Calculated properties

* supported Pd_2 cluster on bare TiN(111), Ti-terminated, most stable cluster geometry obtained, surface reaction not included: r2SCAN+rVV10 (remark: this method missed its lab check; the program warned about an electronic state; the slab's magnetism may be an artefact) binding energy per atom against isolated adatoms (positive if bound) 0.06 eV, energy to detach one atom as an isolated adatom 0.12 eV, binding energy per atom against free atoms (positive if bound) 5.07 eV
* a 3-atom Cu cluster on α-cristobalite SiO2(101) with 4.9 Si-CH3 per nm², lowest form found, unreacted with the surface: rev-vdW-DF2 (remark: the same calculation in r2SCAN+rVV10 missed its lab check) binding energy per atom against isolated adatoms (positive if bound) 1.26 eV, energy to detach one atom as an isolated adatom 1.34 eV, energy per atom relative to the bulk metal 2.08 eV, binding energy per atom against free atoms (positive if bound) 1.52 eV
* Nb ad-cluster of 4 atoms on Ru(0001), most stable cluster geometry obtained, surface reaction not included: RPBE (remark: the same calculation in r2SCAN+rVV10 missed its lab check) binding energy per atom against isolated adatoms (positive if bound) -0.13 eV, energy to detach one atom as an isolated adatom -0.32 eV, energy per atom relative to the bulk metal 0.13 eV, binding energy per atom against free atoms (positive if bound) 6.26 eV, energy to split into adsorbed clusters of 2 and 2 atoms -0.22 eV